Calculated properties

* iron vanadium fluoride (FeVF6) [R-3, no. 148], T/K = 300: r2SCAN+U phonon frequency below which 50% of the heat is carried 80 cm⁻¹, phonon frequency below which 90% of the heat is carried 267 cm⁻¹
* yttrium manganese oxide (Y3MnO6) [Cmc21, no. 36], T/K = 300: r2SCAN+U phonon frequency below which 50% of the heat is carried 56 cm⁻¹, phonon frequency below which 90% of the heat is carried 211 cm⁻¹
* Ni2Co(PO4)2 [P21, no. 4], T/K = 300: r2SCAN+U phonon frequency below which 50% of the heat is carried 67 cm⁻¹, phonon frequency below which 90% of the heat is carried 140 cm⁻¹
* MgMn2O4 [I41/a], at 600 K: r2SCAN+U phonon frequency below which 50% of the heat is carried 86 cm⁻¹, phonon frequency below which 90% of the heat is carried 224 cm⁻¹